{"compound": "In2AlP2As", "space_group": "P3m1", "system": "-1.6% biaxial strain in the (0001) plane", "method": "HSE", "electron effective mass m* [m_e]": 0.11}
{"compound": "RhC6N6H3", "space_group": "P-31m", "system": "+2.4% biaxial strain in the (0001) plane, other dimensions held", "method": "GLLB-SC", "remark": "doubtful", "electron effective mass m* [m_e]": 1.88}
{"compound": "Li4Si2S5O", "space_group": "Cm", "method": "HSE", "remark": "doubtful", "electron effective mass m* [m_e]": 0.71}
{"compound": "Pb5ZnSe6", "space_group": "C2/m", "method": "r²SCAN", "remark": "doubtful", "electron effective mass m* [m_e]": 0.18}
{"compound": "C8H4Cr2O8P2", "space_group": "Cmce", "method": "r2SCAN+rVV10", "remark": "doubtful", "electron effective mass m* [m_e]": 8.41}
{"compound": "rubidium potassium copper antimonide (Rb3KCu2Sb2)", "space_group": "Pm", "method": "mBJ", "electron effective mass m* [m_e]": 0.52}
{"compound": "YHCl2", "space_group": "P63/mmc", "system": "+1% uniaxial strain along [1-100], other dimensions held", "method": "rVV10", "electron effective mass m* [m_e]": 0.81}
{"compound": "lead cadmium selenide (PbCd4Se5)", "space_group": "Imm2", "system": "-3% [001] uniaxial strain", "method": "GGA-PBEsol", "electron effective mass m* [m_e]": 0.57}
{"compound": "ethanenitrile", "space_group": "P21/c", "system": "6 GPa", "method": "DFT-LDA", "electron effective mass m* [m_e]": 1.09}
{"compound": "Zn3SiGe2C3S3", "space_group": "P31c", "method": "DFT-LDA", "electron effective mass m* [m_e]": 0.35}
{"compound": "BaPbTe2", "space_group": "P4/mmm", "method": "DFT-LDA", "electron effective mass m* [m_e]": 0.14}
{"compound": "lutetium hafnate", "space_group": "C2/m", "method": "GGA-PBEsol", "electron effective mass m* [m_e]": 0.46}